Computed values

- Tl3SbAs2Te6 [C2/m]: Hartree-Fock (remark: doubtful: it includes the strain energy of another functional's geometry) ΔH$_{mix}$ relative to TlAsTe$_2$ (R$\bar{3}$m) and TlSbTe$_2$ (R$\bar{3}$m) 4.900 meV atom⁻¹